Relaxed structures from a DFT study of one Ca atom on free-standing monolayer 1H-TaS2 with O in place of one S of the upper face

They can include metastable forms and reference structures, such as a clean host or a free molecule. Learned potentials proposed many of the starting structures, and made any amorphous part.

A slab (CaOS31Ta16), relaxed in rev-vdW-DF2:
49
Lattice="13.3021 0 0 -6.6511 11.52 0 0 0 17" pbc="T T F"
S -0.007 0.012 6.212
S 3.346 0.027 6.412
S 9.96 0.015 6.408
S 1.685 2.89 6.438
S 11.62 2.9 6.381
S 0.013 5.77 6.432
S 3.327 5.756 6.445
S 1.653 8.629 6.408
S 4.979 8.62 6.438
S 8.319 8.608 6.38
S 6.638 0.021 6.452
S 4.992 2.883 6.452
S 8.309 2.9 6.501
S 6.666 5.755 6.469
S 9.952 5.759 6.473
S -1.656 8.644 6.459
Ta 11.696 0.956 7.849
Ta 6.695 9.667 7.845
Ta 1.594 0.9 7.902
Ta 8.327 0.937 8.01
Ta 4.982 0.978 8.018
Ta -0.029 3.83 7.971
Ta 3.354 3.849 8.02
Ta 6.612 3.849 8.049
Ta 10.037 3.825 8.032
Ta -1.651 6.688 8.006
Ta 1.678 6.737 8.001
Ta 4.99 6.688 8.007
Ta 8.306 6.757 8.029
Ta -3.374 9.618 7.96
Ta 0.056 9.612 8
Ta 3.291 9.612 7.962
O 13.283 0.004 8.972
S 3.253 0.016 9.53
S 1.635 2.812 9.512
S -1.683 8.666 9.526
S 5.029 8.696 9.52
S 6.639 0.007 9.577
S 10.051 0.013 9.552
S -1.6 2.779 9.558
S 4.968 2.867 9.611
S 8.325 2.879 9.569
S 0.018 5.743 9.561
S 3.318 5.766 9.585
S 6.656 5.781 9.597
S 9.964 5.769 9.584
S 1.677 8.643 9.578
S 8.254 8.74 9.552
Ca 5.698 10.941 10.788

A slab (CaOS31Ta16), relaxed in rev-vdW-DF2:
49
Lattice="13.3021 0 0 -6.6511 11.52 0 0 0 17" pbc="T T F"
S 0.01 0.018 6.207
S 3.343 0.042 6.448
S 6.649 0.027 6.432
S 9.948 0.034 6.443
S 1.695 2.909 6.41
S 11.61 2.927 6.395
S 3.34 5.767 6.438
S -4.983 8.638 6.404
S 4.994 8.637 6.406
S -1.643 8.662 6.426
S 1.644 8.662 6.422
S 4.988 2.911 6.471
S 8.32 2.917 6.461
S 0.002 5.792 6.457
S 6.661 5.775 6.503
S 9.967 5.766 6.452
Ta 11.729 0.97 7.847
Ta 6.663 9.687 7.848
Ta 1.573 0.955 7.905
Ta 5.036 0.987 8.024
Ta 8.272 1.004 8.009
Ta 0.003 3.817 7.961
Ta 3.321 3.865 8.019
Ta 9.987 3.856 8.027
Ta -1.695 6.757 8.005
Ta 1.71 6.758 7.997
Ta 4.967 6.751 8.009
Ta 8.357 6.762 8.032
Ta -3.317 9.596 7.976
Ta 0.006 9.639 8.001
Ta 3.33 9.589 7.958
Ta 6.667 3.817 8.052
O -0.002 0.011 8.983
S 3.249 0.036 9.51
S 10.044 0.033 9.519
S -1.612 2.804 9.54
S 1.64 2.835 9.536
S 0.008 5.761 9.526
S -5.051 8.766 9.538
S 6.656 0.011 9.601
S 4.962 2.899 9.597
S 8.34 2.895 9.606
S -3.317 5.772 9.602
S 3.325 5.776 9.589
S 6.651 5.799 9.568
S -1.661 8.678 9.568
S 1.672 8.674 9.561
S 5.037 8.714 9.551
Ca 5.666 10.995 10.793

A slab (CaOS31Ta16), relaxed in rev-vdW-DF2:
49
Lattice="13.3021 0 0 -6.6511 11.52 0 0 0 17" pbc="T T F"
Ca -0.024 2.087 6.065
S 6.651 11.444 7.481
S 3.337 0.021 7.726
S 6.657 0.022 7.748
S 9.959 0.027 7.729
S 1.748 2.908 7.737
S -0.008 5.774 7.725
S 3.353 5.767 7.747
S 9.955 5.769 7.749
S -1.663 8.628 7.737
S 5.004 8.605 7.735
S 5.002 2.893 7.825
S 8.301 2.89 7.798
S 11.553 2.91 7.771
S 6.644 5.765 7.785
S 1.659 8.637 7.761
S 8.299 8.61 7.762
Ta 1.59 0.893 9.242
Ta 4.999 0.927 9.341
Ta 11.722 0.87 9.257
Ta 8.308 0.957 9.341
Ta 0.023 3.861 9.298
Ta -1.681 6.703 9.312
Ta 1.684 6.677 9.307
Ta 4.981 6.716 9.343
Ta 8.32 6.686 9.349
Ta -3.321 9.611 9.29
Ta -0.023 9.626 9.307
Ta 3.369 9.616 9.281
Ta 6.634 9.673 9.263
Ta 3.329 3.9 9.365
Ta 6.682 3.876 9.382
Ta 9.925 3.91 9.373
O 0.013 0.006 10.223
S 3.243 0.016 10.845
S 10.041 0.018 10.849
S 1.638 2.804 10.819
S 11.657 2.815 10.8
S 1.674 8.65 10.833
S 8.274 8.699 10.842
S 4.976 2.868 10.898
S 8.323 2.86 10.928
S -3.315 5.795 10.935
S -0.007 5.758 10.864
S 3.319 5.79 10.926
S 6.639 5.798 10.93
S -1.673 8.641 10.864
S 5.026 8.691 10.861
S 0.006 11.512 10.909

A slab (CaOS31Ta16), relaxed in rev-vdW-DF2:
49
Lattice="13.3021 0 0 -6.6511 11.52 0 0 0 17" pbc="T T F"
Ca 11.487 1.041 6.01
S -6.632 11.51 7.576
S 3.325 0.022 7.825
S 6.647 0.006 7.824
S 9.943 0 7.843
S 1.683 2.881 7.792
S 8.317 2.879 7.839
S 11.621 2.908 7.836
S -0.005 5.769 7.836
S 3.329 5.756 7.811
S 9.968 5.757 7.824
S -1.658 8.64 7.809
S 1.651 8.641 7.829
S 4.997 8.624 7.791
S 8.294 8.632 7.817
S 4.978 2.889 7.85
S 6.639 5.763 7.857
Ta 1.59 0.95 9.333
Ta 6.628 9.665 9.33
Ta 11.753 0.899 9.37
Ta 5.011 0.957 9.404
Ta 8.255 0.979 9.429
Ta 0.047 3.829 9.381
Ta 6.664 3.824 9.415
Ta 3.299 3.862 9.395
Ta 9.935 3.877 9.428
Ta -1.685 6.733 9.395
Ta 1.692 6.712 9.392
Ta 4.95 6.738 9.396
Ta 8.333 6.714 9.403
Ta -3.32 9.591 9.371
Ta -0.014 9.61 9.395
Ta 3.353 9.554 9.383
O -6.63 11.504 10.304
S 3.252 0.012 10.913
S 10.022 0.013 10.893
S 1.649 2.82 10.94
S 11.649 2.834 10.898
S -0.008 5.756 10.937
S 6.636 5.781 10.947
S 1.66 8.65 10.945
S 5.036 8.686 10.94
S 8.265 8.7 10.917
S 4.96 2.884 10.955
S 8.317 2.88 10.99
S -3.325 5.778 10.987
S 3.32 5.761 10.974
S -1.676 8.65 10.959
S -0.018 11.508 10.989

A slab (CaOS31Ta16), relaxed in rev-vdW-DF2:
49
Lattice="13.3021 0 0 -6.6511 11.52 0 0 0 17" pbc="T T F"
Ca -4.848 10.493 6.065
S 13.227 0.043 7.482
S 1.685 2.885 7.722
S 11.591 2.887 7.749
S 3.336 5.749 7.748
S -1.658 8.642 7.724
S 4.994 8.623 7.722
S 8.289 8.555 7.741
S 1.644 8.65 7.746
S 6.658 0.02 7.753
S 9.949 0.034 7.765
S 3.387 0.062 7.761
S 4.996 2.893 7.801
S 8.31 2.884 7.784
S 6.645 5.745 7.817
S 9.96 5.738 7.751
S -0.012 5.768 7.759
Ta 1.55 0.941 9.25
Ta 6.622 9.7 9.243
Ta 11.712 0.931 9.273
Ta 0 3.802 9.283
Ta 3.311 3.849 9.338
Ta 9.959 3.854 9.348
Ta -1.707 6.727 9.309
Ta 1.694 6.72 9.307
Ta 4.958 6.735 9.34
Ta -3.319 9.581 9.297
Ta -0.015 9.627 9.312
Ta 3.344 9.596 9.289
Ta 5.057 0.971 9.369
Ta 8.28 0.972 9.352
Ta 6.672 3.81 9.381
Ta 8.35 6.681 9.365
O 6.646 11.513 10.223
S 3.246 0.018 10.804
S 10.033 0.011 10.847
S -0.009 5.75 10.837
S 8.252 8.703 10.815
S 1.634 2.815 10.852
S 11.652 2.827 10.857
S 4.957 2.888 10.921
S 8.336 2.872 10.935
S -3.309 5.759 10.927
S 3.309 5.763 10.907
S 6.633 5.781 10.905
S -1.676 8.65 10.866
S 1.66 8.652 10.856
S 5.034 8.705 10.851
S 0.006 11.499 10.932

A slab (CaOS31Ta16), relaxed in rev-vdW-DF2:
49
Lattice="13.3021 0 0 -6.6511 11.52 0 0 0 17" pbc="T T F"
S 4.937 1.348 5.178
Ta 4.195 1.177 7.198
S -3.731 10.752 7.322
S 2.451 2.834 7.416
S -1.711 8.513 8.3
S 3.147 5.853 8.359
S 7.877 8.51 8.373
S 1.491 8.629 8.426
S 6.359 0.035 8.512
S -0.159 5.628 8.539
S 6.516 5.733 8.533
S 9.825 5.675 8.502
S 4.748 8.625 8.488
S 3.17 11.517 8.542
Ca 1.067 0.956 8.619
S 11.641 2.731 8.617
S 5.181 2.93 8.56
S 8.234 2.871 8.561
Ta -3.532 9.4 9.57
Ta 3.322 3.907 9.723
Ta -1.864 6.711 10.034
Ta 1.47 6.748 10.016
Ta -0.155 9.531 9.99
O 6.27 11.388 10.001
Ta 8.156 0.976 10.114
Ta 9.803 3.823 10.149
Ta 4.798 6.658 10.053
Ta 8.201 6.667 10.062
Ta 6.332 9.441 10.075
Ta 3.076 9.562 10.084
Ta 11.264 0.917 10.225
Ta 6.628 3.902 10.182
Ta -0.396 3.984 10.331
Ta 5.1 1.109 10.37
S 3.01 0.098 10.543
S 1.485 2.74 10.814
S -1.967 8.755 11.424
S 3.07 5.646 11.496
S 8.178 8.763 11.463
S 1.425 8.597 11.627
S 8.201 2.861 11.746
S 4.76 3.029 11.672
S 6.484 5.838 11.675
S 9.82 5.792 11.667
S -0.219 5.883 11.731
S 4.767 8.585 11.66
S -0.105 11.433 11.734
S 3.093 11.437 11.748
S 11.431 2.786 11.822

A slab (CaOS31Ta16), relaxed in rev-vdW-DF2:
49
Lattice="13.3021 0 0 -6.6511 11.52 0 0 0 17" pbc="T T F"
S 13.281 -0.001 6.208
S 3.321 0.011 6.418
S 6.634 0.01 6.442
S 9.932 0.02 6.424
S 1.665 2.893 6.382
S 11.589 2.883 6.437
S 9.949 5.749 6.44
S -0.03 5.764 6.439
S -1.676 8.627 6.41
S 1.632 8.636 6.449
S 4.962 8.601 6.38
S 8.292 8.611 6.43
S 4.966 2.892 6.488
S 8.283 2.878 6.454
S 3.327 5.745 6.456
S 6.612 5.748 6.472
Ta 1.571 0.947 7.848
Ta 6.594 9.663 7.847
Ta 11.702 0.896 7.907
Ta 4.981 0.947 8.007
Ta 8.284 0.97 8.018
Ta 0.011 3.808 7.966
Ta 3.263 3.829 8.027
Ta 6.66 3.833 8.049
Ta 9.929 3.843 8.018
Ta -1.699 6.728 7.996
Ta 1.661 6.689 8.001
Ta 4.964 6.745 8.024
Ta 8.297 6.683 8.005
Ta -3.319 9.593 7.956
Ta -0.051 9.608 7.995
Ta 3.355 9.599 7.96
O 6.643 11.51 8.981
S 3.232 0.007 9.537
S 10.024 0.009 9.522
S 11.642 2.807 9.513
S -0.035 5.737 9.544
S 1.655 8.655 9.529
S 8.249 8.689 9.523
S 1.587 2.773 9.553
S 4.95 2.872 9.577
S 8.308 2.863 9.608
S 3.311 5.757 9.591
S 6.621 5.774 9.589
S 9.96 5.76 9.584
S -1.699 8.641 9.565
S 5.027 8.728 9.551
S -0.019 11.513 9.582
Ca -5.7 10.942 10.793

A slab (CaOS31Ta16), relaxed in rev-vdW-DF2:
49
Lattice="13.3021 0 0 -6.6511 11.52 0 0 0 17" pbc="T T F"
S 3.431 1.992 5.162
Ta 3.313 1.927 7.324
S 1.496 3.053 8.263
S -3.275 11.307 8.261
S 5.009 2.905 8.546
S -0.157 5.752 8.513
S 3.239 5.803 8.51
S -1.757 8.526 8.517
S -0.014 11.453 8.511
S 8.238 2.821 8.598
S 6.552 5.749 8.591
S 9.842 5.689 8.588
S 1.562 8.598 8.557
S 4.878 8.627 8.64
S 3.254 11.451 8.635
S 11.559 2.726 8.66
S 8.129 8.655 8.665
Ca 1.414 0.836 9.863
Ta 4.958 0.812 10.048
Ta 3.182 3.906 10.046
Ta -0.131 3.924 10.127
Ta -1.804 6.649 10.127
Ta 1.527 6.677 10.095
Ta -3.327 9.475 10.129
Ta -0.129 9.543 10.093
Ta 8.185 0.925 10.165
Ta 6.591 3.838 10.154
Ta 9.806 3.807 10.196
Ta 4.869 6.628 10.164
Ta 8.201 6.599 10.193
Ta 3.146 9.514 10.198
Ta 11.289 0.946 10.32
Ta 6.447 9.331 10.315
O 6.207 11.275 10.313
S 1.513 2.869 11.537
S -3.431 11.42 11.542
S 4.792 2.775 11.569
S -0.13 5.736 11.712
S 3.172 5.693 11.682
S -1.758 8.561 11.707
S 1.482 8.552 11.704
S -0.141 11.45 11.682
S 8.169 2.811 11.751
S 11.552 2.849 11.771
S 6.507 5.693 11.756
S 9.873 5.708 11.751
S 4.793 8.536 11.828
S 8.23 8.588 11.762
S 3.134 11.42 11.838
